Computed values

ScTaO₄ (No. 30), Zr incorporated on the Sc sublattice
functional: r2SCAN with HSE06 band edges
remark: further charges may be stable
no-phonon line energy for hole trapping by the defect in charge state 0: 4.72 eV
lattice relaxation energy for hole capture by the 0 charge state: 0.77 eV
average vibrational quantum for hole capture by a center of charge 0: 83 meV
lower bound to the Huang-Rhys S factor for hole capture at a centre in charge state 0: 9.3
classical barrier ΔE_b for non-radiative hole capture in the 0 charge state: 5.10 eV
peak photon energy emitted if hole capture by the 0 charge state is radiative: 3.96 eV